Computed values

Q: What does r²SCAN give for orthorhombic LaNi2Zn3 (space group Pnma)?
A: The shear modulus is 27 GPa and the Young's modulus is 74 GPa.

Q: What does r²SCAN give for rhombohedral FeGa (space group R-3m)?
A: The shear modulus is 53 GPa and the Young's modulus is 140 GPa.

Q: What does r²SCAN give for monoclinic BaCaCoN2 (space group C2/m)?
A: The shear modulus is 25 GPa and the Young's modulus is 65 GPa.

Q: What does r²SCAN give for cubic MoSi63 (space group P-43m)?
A: The shear modulus is 64 GPa and the Young's modulus is 157 GPa.

Q: What does r2SCAN+rVV10 give for monoclinic CsSc3Te5 (space group P2_1/m)?
A: The shear modulus is 19 GPa and the Young's modulus is 49 GPa.

Q: What does r²SCAN give for Rb2Cu2HfSe4 (space group P42/mcm)?
A: The shear modulus is 17 GPa and the Young's modulus is 44 GPa.

Task: estimate the r²SCAN result for cubic KBaCeTaO6 (space group F-43m).
Answer: shear modulus 73 GPa and Young's modulus 188 GPa

Task: estimate the r²SCAN result for Ni13Cu2Ge5 (space group P4/m).
Answer: shear modulus 93 GPa and Young's modulus 243 GPa